Crystal, Symmetry, System, Functional, Remark, CBM effective mass [mₑ], lab value
Hf1 O6 Sn2 Ti1, "Pmm2, orthorhombic", using the Ge2HfTiO6 cell parameters, PBE, doubtful: the result may have an error that comes from the set-up or the analysis, 1.34, -
Cd2 S1 Se1, "R3m, rhombohedral", -, vdW-DF, -, 0.08, -
cubic TiO2, "Fm-3m, cubic", -, PBEsol, -, 0.67, "TiO2 (anatase, I41/amd): electron mass = 1 m_e (single crystal)"
Mo3 S2 Se6 W1, "Cm, monoclinic", under biaxial strain of -1.5% in the (100) plane, GLLB-SC, doubtful, 0.55, -
Al2 In1 O6 Sc1, "Cm, monoclinic", -, PBE, -, 0.39, -
Al5P3As2, R3m, +3% biaxial strain in the (0001) plane, PBE+D3(BJ), -, 0.34, -
NaLiTa2O6, R3, -, mBJ, doubtful, 1.08, -
C4 Hf1 Si3, "P3m1, trigonal", at 20 GPa, LAK, doubtful, 1.50, -
InGa5N6, Cm, -, PBEsol, -, 0.14, -
Bi1 Na1 Te2, "R3m, rhombohedral", -, PBE, -, 0.37, -
TiGe3O8, C2/m, -1% biaxial strain in the (010) plane, r²SCAN+rVV10, -, 1.41, -
HfPtS4, P3m1, -, rev-vdW-DF2, -, 0.56, -
Pb2WMoO8, I-4, +1.5% biaxial strain in the (100) plane, optB88-vdW, doubtful, 1.15, -
Al1 La2 Lu1 O6, "C2/m, monoclinic", -, LDA, -, 1.06, -
Mg3 S5 Se1 Zn3, "P3m1, trigonal", -2.25% [11-20] uniaxial strain, LDA, -, 0.19, -
Hf1 O4 Zr1, "I4_1/a, tetragonal", +1% [001] uniaxial strain, r2SCAN, -, 0.93, -